## TiSnPtS6 [P3m1], on the lattice of HfSnPtS6
LC-ωPBE results
calculated smallest direct gap: 5.536 eV

## GaAlBP3 [P3m1], at 16 GPa
HSE06 results
calculated smallest direct gap: 2.361 eV

## RaAs2O6 [P-31m]
revPBE0 results
calculated smallest direct gap: 6.294 eV

## cubic LaPdAs [F-43m]
HSE06 results
calculated smallest direct gap: 1.465 eV
hole mass (harmonic mean over directions): 0.174 m_e

## rhombohedral RbMg2BO3Br2 [R32]
PBEsol0 results
calculated smallest direct gap: 6.372 eV

## rhombohedral Cd2HgBe2S5 [R3m]
HISS results
calculated smallest direct gap: 2.488 eV
hole mass (harmonic mean over directions): 0.647 m_e

## orthorhombic ZrSi2C3 [Pmm2]
TPSSh results
calculated smallest direct gap: 1.353 eV

## Ge3S5Se [Cm]
rSCAN results
calculated smallest direct gap: 0.550 eV

## rhombohedral CaSnTe2 [R-3m]
evGW0@r2SCAN results
calculated smallest direct gap: 1.621 eV

## monoclinic Ga3AlPSb3 [Cm], +2% (010) biaxial strain, out-of-plane dimension fixed
mBEEF results
calculated smallest direct gap: 0.212 eV

## Zn3AsBr3 [Pm]
HSE06 results
calculated smallest direct gap: 2.143 eV

## Sc2Te3 [P21/m]
B3PW91 results
calculated smallest direct gap: 1.466 eV

## YNaSTe [R3m], on the lattice of YInSTe
optPBE-vdW results
calculated smallest direct gap: 1.608 eV

## orthorhombic Rb3TaSe2Po2 [Fmm2]
HISS results
calculated smallest direct gap: 2.350 eV

## Cd5HgSe6 [P31m]
PBEsol results
calculated smallest direct gap: 0.266 eV

## InAl4P3Bi2 [R3m], on the lattice of InAl4P3Sb2
HSE06 results
calculated smallest direct gap: 0.521 eV

## monoclinic CsSnH [P21/m]
PBEsol results
calculated smallest direct gap: 0.823 eV

## monoclinic HgSc2Se2Te2 [C2], ε_biax = +3% in the (001) plane
r2SCAN results
calculated smallest direct gap: 1.581 eV

## KNaCdTe2 [I-4m2], on the lattice of KNaHgTe2
r2SCAN results
calculated smallest direct gap: 1.491 eV

## BaCu2S2 [I41/amd]
HSE03 results
calculated smallest direct gap: 2.508 eV
experiment: BaCu2S2 (α, Pnma): band gap = 2.3 eV

## β-Ga2O3 [C2/m]
HSEsol results
calculated smallest direct gap: 4.030 eV
experiment: smallest direct gap = 4.76 eV (β, monoclinic)

## tetragonal BaScSiF [P4/nmm], ε_biax = +0.75% in the (100) plane
HSE06 results
calculated smallest direct gap: 1.405 eV
energy relative to the unstrained cell: 0.770 meV/atom
mean in-plane stress, positive in tension: 0.646 GPa

## tetragonal La2Mn2O3Se2 [I4/mmm]
LDA results
calculated smallest direct gap: 0.798 eV

## GaAl2As2P [Cm]
evGW0@r2SCAN results
calculated smallest direct gap: 2.367 eV